{"compound": "fluorinated monoclinic HfO2(001) with 7.6 bridging F per nm², then modified by replacing O with 2 F at 5.7 per nm²", "system": "recoil ejection of F from the surface, F atom 2.37 Å below the topmost atom, with 3 F-Hf bonds to the surface, recoil along the outward surface normal, 1.06 nm² cell, 0 K", "method": "RPBE on r2SCAN geometries", "remark": "not checked against measurements", "energy to remove a neutral F atom to infinity without relaxation [eV]": 6.57}